According to PBE, the (111) surface of platinum (slab thickness = 11.5 Å) has a surface energy of 1.5 J/m². In experiments on Pt (Fm-3m), the mean surface energy is 2.28 J/m² (solid at melting point).

According to PET-OMat-S (machine-learned potential), the (010) surface of alpha-tin(II) sulfide in Pnma (slab thickness = 10.1 Å) has a surface energy of 0.4 J/m².

At the PET-OMat-S+D3(BJ) (machine-learned potential) level, the (11-20) surface of CdZnTe2 (cadmium zinc telluride) in P3m1 (slab thickness = 11.3 Å) shows a surface energy of 0.3 J/m².

At the PET-OMAD-S (machine-learned potential) level, the (010) surface of Cu-Sc compound CuSc in Cmcm (slab thickness = 4.9 Å) shows a surface energy of 1.1 J/m².

According to PBE+D3, the (11-20) surface of barium disilicide in P6/mmm (slab thickness = 10.3 Å) (remark: doubtful: it includes the strain energy of another functional's geometry) has a surface energy of 0.4 J/m².

According to PBEsol, the (001) surface of cubic ruthenium diselenide (slab thickness = 8.9 Å) has a surface energy of 1.2 J/m².

According to PBE+U, the (11-20) surface of delafossite YCuO2 in R-3m (3.5 Å film) (remark: doubtful: it includes the strain energy of another functional's geometry) has a surface energy of 0.8 J/m².

At the r2SCAN level, the (001) surface of palladium diselenide in Pa-3 (slab thickness = 12.5 Å) (remark: doubtful: it includes the strain energy of another functional's geometry) shows a surface energy of 0.3 J/m².

At the PBE level, the (110) surface of double perovskite BYNO (slab thickness = 9.0 Å) shows a surface energy of 1.2 J/m².

According to MACE-MPA-0 (machine-learned potential), the (110) surface of table salt (slab thickness = 15.8 Å) has a surface energy of 0.4 J/m². As measured, NaCl (Fm-3m) has a surface energy of 0.3 J/m² (in air, splitting).

According to PET-MAD-S 1.6 (machine-learned potential), the (100) surface of cuprostibite (dicopper antimonide) (slab thickness = 4.0 Å) has a surface energy of 0.7 J/m².

According to r2SCAN, the (11-20) surface of W-Mo compound WMo6 in R-3 (slab thickness = 5.9 Å) (remark: doubtful: it includes the strain energy of another functional's geometry) has a surface energy of 3.3 J/m².

According to PET-OMat-S (machine-learned potential), the (010) surface of Bi1 Sb1 Se4 Tl2 in C2/m (slab thickness = 4.2 Å) has a surface energy of 0.1 J/m².

At the PBE level, the (10-10) surface of ZnNiTe2 (zinc nickel telluride) in P-3m1 (slab thickness = 14.6 Å) (remark: doubtful: it includes the strain energy of another functional's geometry) shows a surface energy of 0.2 J/m².

According to PBEsol, the (0001) surface of C1 N1 Zr3 in R-3 (slab thickness = 10.5 Å) has a surface energy of 3.0 J/m².

At the PBE level, the (100) surface of As2 Ni1 Te2 Zn1 in Pmn21 (slab thickness = 4.3 Å) shows a surface energy of 0.3 J/m².

At the PBE+D3(BJ) level, the (110) surface of Mg-Ag-Al compound MgAg2Al in Fm-3m (slab thickness = 9.2 Å) (remark: doubtful: it includes the strain energy of another functional's geometry) shows a surface energy of 1.3 J/m².

According to PBE, the (100) surface of LaSi2TaO8 in I-4m2 (6.9 Å film) (remark: doubtful: it includes the strain energy of another functional's geometry) has a surface energy of 0.4 J/m².

According to PBEsol, the (001) surface of rock-salt lutetium monosulfide in Fm-3m (slab thickness = 10.6 Å) has a surface energy of 0.8 J/m².

At the EAM (force field) level, the (001) surface of gold (slab thickness = 6.2 Å) shows a surface energy of 1.2 J/m². Experimentally, Au (Fm-3m) has a mean surface energy of 1.41 J/m² (near melting point).

At the LDA level, the (10-10) surface of MnPdGe (manganese palladium germanide) in P-62m (slab thickness = 4.0 Å) shows a surface energy of 1.7 J/m².

According to PBEsol, the (010) surface of nickel trialuminide in C2/m (slab thickness = 8.3 Å) has a surface energy of 1.3 J/m².

At the PBEsol level, the (010) surface of Ti2CoPtSi2 (titanium cobalt platinum silicide) in P21/m (slab thickness = 3.7 Å) shows a surface energy of 2.4 J/m².

At the optB88-vdW level, the (11-20) surface of ZrTiN2 (zirconium titanium nitride) in R-3m (slab thickness = 4.7 Å) (remark: doubtful: it includes the strain energy of another functional's geometry) shows a surface energy of 3.1 J/m².

At the PBE level, the (100) surface of B19 MoIr in Pmma (slab thickness = 8.9 Å) shows a surface energy of 2.5 J/m².

According to PBEsol, the (010) surface of TiTaSi4 in Amm2 (3.5 Å film) has a surface energy of 2.3 J/m².

At the LDA level, the (11-20) surface of Al2 As1 Bi1 in R3m (slab thickness = 4.2 Å) shows a surface energy of 0.5 J/m².

At the PBEsol level, the (11-20) surface of TaVN2 (tantalum vanadium nitride) in P-6m2 (slab thickness = 8.6 Å) (remark: doubtful: it includes the strain energy of another functional's geometry) shows a surface energy of 3.4 J/m².

At the PBEsol level, the (100) surface of diplatinum silicide in I4/mmm (slab thickness = 7.9 Å) shows a surface energy of 1.9 J/m².

According to LDA, the (11-20) surface of HgGaAlO4 (mercury gallium aluminum oxide) in R3m (slab thickness = 7.8 Å) (remark: doubtful: it includes the strain energy of another functional's geometry) has a surface energy of 1.0 J/m².

At the PET-MAD-S 1.6 (machine-learned potential) level, the (111) surface of L12 TiZn3 in Pm-3m (slab thickness = 11.1 Å) shows a surface energy of 1.6 J/m².

According to r2SCAN, the (010) surface of demicheleite-(I) (bismuth sulfide iodide) (slab thickness = 4.2 Å) has a surface energy of 0.2 J/m².